RbCrCl3 (#221)
functional: r2SCAN+U+rVV10
density: 3.34 g/cm³
energy above competing phases: -8 meV/atom
states at Fermi level: 0.17 per eV per atom

Rb2AgCoCl6 (#225)
functional: r2SCAN+rVV10
density: 3.87 g/cm³
energy above competing phases: 8 meV/atom
cohesive energy: 3.24 eV/atom

LiBF4 (#121)
functional: r2SCAN+rVV10
density: 2.63 g/cm³
energy above competing phases: 33 meV/atom
cohesive energy: 5.08 eV/atom
lab value: LiBF4 (P3121): density = 1.967 g/cm³

MnCr2S4 (C2/m)
functional: DFT-r2SCAN
density: 3.91 g/cm³
energy above competing phases: 30 meV/atom
cohesive energy: 4.22 eV/atom

K2NiCl6 (#123)
functional: r2SCAN+rVV10
density: 2.07 g/cm³
energy above competing phases: 79 meV/atom
cohesive energy: 3.02 eV/atom

Tl2MgO4 (#74)
functional: DFT-r2SCAN
density: 8.60 g/cm³
energy above competing phases: 33 meV/atom
cohesive energy: 3.84 eV/atom

beta′-NbRu
functional: DFT-r2SCAN
density: 10.21 g/cm³
cohesive energy: 6.59 eV/atom
states at Fermi level: 1.12 per eV per atom

La3CI2 (#12)
functional: r2SCAN+rVV10
density: 6.39 g/cm³
energy above competing phases: 70 meV/atom
cohesive energy: 4.87 eV/atom
states at Fermi level: 0.50 per eV per atom

YPt2Al (#62)
functional: DFT-r2SCAN
density: 11.37 g/cm³
energy above competing phases: 56 meV/atom
cohesive energy: 5.99 eV/atom
states at Fermi level: 0.49 per eV per atom

α-K2AgF4
functional: DFT-PBE
density: 3.36 g/cm³
energy above competing phases: 18 meV/atom
cohesive energy: 3.36 eV/atom
states at Fermi level: 0.29 per eV per atom

K2NiP2 (#63)
functional: DFT-r2SCAN
density: 2.71 g/cm³
cohesive energy: 3.21 eV/atom

Pb2SbF7 (#63)
functional: DFT-PBE
density: 6.47 g/cm³
energy above competing phases: 24 meV/atom
cohesive energy: 4.00 eV/atom

Ca5(BO3)3F (#8)
functional: DFT-PBE
density: 2.82 g/cm³
energy above competing phases: -13 meV/atom
cohesive energy: 6.20 eV/atom

Rh2VGe (I4/mmm)
functional: DFT-r2SCAN
density: 10.02 g/cm³
cohesive energy: 5.39 eV/atom
states at Fermi level: 0.757 per eV per atom

MoO2Br2 (Fmm2)
functional: rev-vdW-DF2
density: 4.22 g/cm³
energy above competing phases: -29 meV/atom

ZrPtSn (#216)
functional: DFT-r2SCAN
density: 10.37 g/cm³
energy above competing phases: -267 meV/atom
cohesive energy: 6.03 eV/atom